Calculated properties

HSE gives ST12 Ge ((001) in-plane biaxial strain of +3%) a calculated smallest direct gap of 0.513 eV, an E(ε) − E(0) of 19.00 meV atom⁻¹ and an average in-plane normal stress (+ tensile, − compressive) of 4.630 GPa.